Calculated properties

| compound | symmetry | system | theory | remark | E_vac − E_CBM [eV] | experiment |
|---|---|---|---|---|---|---|
| BiSbSe3 | Pnma | (100) facet, 17.4 Å thick film | GGA-PBE | - | 4.4 | - |
| Bi2Te3 | - | freestanding sheet | PBE+D3(BJ) | - | 4.3 | - |
| 1T-SnSe2 | - | freestanding sheet, 5 monolayers | HSE06@PBE | - | 5.1 | SnSe2 (P-3m1): electron affinity 5.18 eV (n-type) |
| MgCd2SeTe2 | Cm | (010) facet, 9.0 Å thick film | r²SCAN | - | 3.7 | - |
| La3LuO6 | Cm | (010) facet, 5.8 Å thick film | HSE | doubtful: the cell's symmetry or starting geometry may have kept it from a lower structure | 1.1 | - |
| TiPtSi | F-43m | (110) facet, 8.3 Å thick film | revPBE | - | 3.9 | - |
| alpha-quartz GeO2 | P3221 | (0001) surface, 5.7 Å film | GGA-PBEsol | - | 6.1 | - |
| PbSnS2 | Pmc21 | (110) facet, 14.8 Å thick film | LDA | - | 3.9 | - |
| LuN | Fm-3m | (110) facet, 10.1 Å thick film | RPBE | - | 2.0 | - |
| trigonal Te | P3121 | (0001) facet, 11.9 Å thick film | LDA | - | 5.2 | Te (hexagonal, P3121): electron affinity 4.44 eV |
| θ-Al2O3 | C2/m | (001) facet, 5.4 Å thick film | LDA | - | 3.7 | Al2O3 (phase not stated): electron affinity 1.92 eV |
| ordered Mg0.5Zn0.5O | P3m1 | (11-20) facet, 6.6 Å thick film | PBE0@PBE | - | 3.0 | - |
| tetragonal BiOBr | - | freestanding sheet, 2 monolayers | rVV10 | - | 5.2 | - |
| marcasite FeS2 | Pnnm | (010) facet, 13.5 Å thick film | HSE | doubtful | 4.4 | - |
| scheelite-type SrMoO4 | I41/a | (001) surface, 12.2 Å film | GGA-PBE | - | 3.5 | - |
| ScGe2SbS5 | P3m1 | freestanding sheet, 1-layer slab | rVV10 | doubtful | 4.5 | - |